DFT results

| compound | space group | system | method | remark | result |
|---|---|---|---|---|---|
| monoclinic Lu2Ge2O7 | C2/m, monoclinic | - | SevenNet-l3i5 (machine-learned potential) | - | frequency of the lowest Γ-point optical mode (negative values denote imaginary frequencies) -36.00 cm⁻¹ |
| half-Heusler ZrRhSb | - | - | GLLB-SC | - | calculated direct gap Eg,dir 2.424 eV |
| TiNb2N3 | P63mc | - | GGA-PBEsol | - | average volume per atom 12.5 Å³/atom |
| trigonal Sc2CuGa3 | P3m1, trigonal | - | PET-OMat-S (machine-learned potential) | - | elastic stiffness coefficient c44 69.66 GPa; Poisson's ratio (Voigt–Reuss–Hill average) 0.211; longitudinal wave speed cL in a polycrystal 5.405 km/s; transverse acoustic velocity vT in polycrystalline form 3.272 km/s; θD from elastic constants 414.4 K |
| rhombohedral In2GaAl2N5 | R3m, rhombohedral | - | GGA-PBEsol | - | elastic stiffness coefficient c13 89.42 GPa; elastic stiffness coefficient c33 354.6 GPa; elastic stiffness coefficient c44 64.18 GPa; Poisson's ratio (Voigt–Reuss–Hill average) 0.296; calculated Vickers hardness (empirical relation) 11.80 GPa; longitudinal wave speed cL in a polycrystal 6.949 km/s |
| orthorhombic Cd3HgSeTe3 | Pmm2, orthorhombic | - | PET-OMAD-S (machine-learned potential) | - | average volume per atom 32.7 Å³/atom |
| cubic K2TiRuC6 | Fm-3m, cubic | lattice fixed to that of K2TiRuO6 | PBEsol+DMFT | - | maximum long-time d-shell magnetic moment in the paramagnetic phase 0.000 μ_B; maximum instantaneous local moment of a d shell 1.506 μ_B; mass enhancement m*/m 1.002 |
| orthorhombic Ta2NbWMo2 | Cmmm, orthorhombic | - | HSE12s | - | near-Fermi-level density of states (DOS, window half-width ≈ 0.2 eV) 0.628 states/eV per atom |
| monoclinic Ba2Sn3O8 | C2/m, monoclinic | - | HSE06 hybrid DFT | - | average volume per atom 16.1 Å³/atom |
| orthorhombic ZnGeO3 | Amm2, orthorhombic | +2.4% strain along [010], no Poisson relaxation | r2SCAN meta-GGA | - | frequency of the lowest Γ-point optical mode (negative values denote imaginary frequencies) 92.56 cm⁻¹; mean high-frequency relative permittivity 3.125; direction-averaged n(0) 1.768 |
| K2Tl2SeS3 | Fmm2 | - | DFT-LDA | - | formation enthalpy -0.74 eV atom⁻¹ |
| CaF2 | Fm-3m | +1.5% uniaxial strain along [110] | WC | - | strain energy per atom 0.837 meV per atom; uniaxial normal stress (compression negative) 1.431 GPa |
| cubic RhAl3 | Pm-3n, cubic | - | PET-OMAD-S (machine-learned potential) | - | B0 134 GPa |
| tetragonal TiZnIn2 | P4/mmm, tetragonal | - | WC | doubtful: differences from other cells or methods may come from unequal k-meshes, smearings or other settings | elastic stiffness coefficient c44 58.24 GPa |
| Ba2Ga2TaNbO10 | P-1 | - | GGA-PBEsol | - | mean high-frequency relative permittivity 4.526; direction-averaged n(0) 2.127 |
| trigonal TiPtS3Se | P3m1, trigonal | biaxially strained by +0.8% in the (0001) plane | r2SCAN+D3(BJ) | - | a 3.551 Å; lattice parameter c 11.00 Å; mass density 5.779 g/cm3; average nearest-neighbor distance ⟨dNN⟩ 2.436 Å; shortest Pt–neighbor distance in the first coordination shell 2.397 Å; distance from platinum to the furthest atom in its first coordination sphere 2.471 Å |
| cubic Co7Al | Fm-3m, cubic | +1.5% strain applied along the [001] axis | GGA-PBEsol | - | near-Fermi-level density of states (DOS, window half-width ≈ 0.2 eV) 1.325 states/eV per atom; spin polarization around the Fermi energy -62.96 %; maximum atom-resolved spin moment 1.489 μ_B; strain energy per atom 1.124 meV per atom; uniaxial normal stress (compression negative) 2.159 GPa |
| triclinic Ca2TlInBr5Cl | P1, triclinic | - | DFT-LDA | doubtful: it includes the strain energy of another functional's geometry | formation enthalpy -1.76 eV atom⁻¹ |
| orthorhombic Mg2Cd2Se3S | Pmm2, orthorhombic | - | PET-OMat-S (machine-learned potential) | - | polycrystalline shear modulus in the Voigt-Reuss-Hill approximation 34.39 GPa; E_Hill 87.25 GPa; highest Γ-point phonon frequency of the simulation cell 247.0 cm⁻¹; excess enthalpy over a mechanical mixture of Pmmn MgCdS2 and Pmmn MgCdSe2 5.050 meV per atom; Poisson's ratio (Voigt–Reuss–Hill average) 0.269; longitudinal wave speed cL in a polycrystal 4.577 km/s |
| monoclinic Ta5Rh | C2/m, monoclinic | - | DFT-LDA | - | near-Fermi-level density of states (DOS, window half-width ≈ 0.2 eV) 0.596 states/eV per atom |
| monoclinic Zn2Sn2AsBiSb2 | C2, monoclinic | - | SevenNet-l3i5 (machine-learned potential) | - | average volume per atom 31.7 Å³/atom |
| MgZnO2 | P4/mmm | -1.5% uniaxial strain along [110] | optB88-vdW | - | average volume per atom 9.8 Å³/atom |
| tetragonal MnCo2AgN | P4/mmm, tetragonal | - | GGA-PBEsol | - | magnetic moment 1.05 μ_B/atom |
| Al4BNP4 | R3m | - | HISS | - | calculated direct gap Eg,dir 1.756 eV; hole effective mass (harmonic mean over directions) 0.425 m0 |